formula	symmetry	theory	result
Ba₂V₂OSe₂F₂	I4/mmm, tetragonal	r²SCAN	EFG Vzz (Ba) -2.14 ×10²¹ V/m²; barium electric field gradient (EFG) asymmetry parameter 0.00; magnitude of the Ba quadrupole coupling constant 12.2 MHz; highest NQR transition frequency for Ba 6.12 MHz; EFG Vzz (V) -7.28 ×10²¹ V/m²; vanadium electric field gradient (EFG) asymmetry parameter 0.20
Ba₂Ni₃Al₉	C2/c, monoclinic	r²SCAN	enthalpy of formation -0.28 eV per atom
Cs2Zr(BO3)2	R-3m	r2SCAN with spin–orbit coupling	spin splitting ΔEVB 0.00 meV; spin-splitting parameter α of the valence band 0.00 eV Å; conduction-electron spin splitting 0.00 meV; linear spin-splitting coefficient of the conduction band 0.00 eV Å
BaAsN	C2/m, monoclinic	r2SCAN+rVV10	V/N 27.4 Å³ per atom
CeIn₂	Imma, orthorhombic	r²SCAN	Bader partial charge averaged over Ce sites 1.26 e; Bader partial charge averaged over In sites -0.63 e
3R-LiTiS2	R-3m	r²SCAN	enthalpy of formation -1.63 eV per atom
Ta₂FeB₂	Immm, orthorhombic	r²SCAN	ε2^inter(3 eV) 15; ε2^inter(5 eV) 11
Rh₃Te₄	C2/m, monoclinic	r²SCAN	ε2^inter(3 eV) 12; ε2^inter(5 eV) 7.2
C₁₆H₁₆ClNO₂	P1̄, triclinic	r2SCAN+rVV10	hole mass 20° off the bc-plane normal 4.8 mₑ; m*h (5° off [101]) 6.8 mₑ; mh* (5° from b) 18 mₑ
Zr₆FeCu	I4/mmm, tetragonal	r²SCAN	C11 159 GPa; C12 88.9 GPa; C13 79.3 GPa; C33 145 GPa; C44 52.8 GPa; C66 57.5 GPa
TaCoGe	Pnma	r²SCAN	Fermi-level DOS projected onto Ta 5d orbitals (per eV per Ta atom) 0.22; Fermi-level DOS projected onto Co 3d orbitals (per eV per Co atom) 0.40; Fermi-level DOS projected onto Ge 4s orbitals (per eV per Ge atom) 0.001; Fermi-level DOS projected onto Ge 4p orbitals (per eV per Ge atom) 0.030
Cs2KInBr6	P21/c	r2SCAN+rVV10	V/N 37.2 Å³ per atom